Simulation summary

rhombohedral Sc4RhAu2Ag [No. 166], (11-20) surface, 11.8 Å film by HSE03 → WF 3.58 eV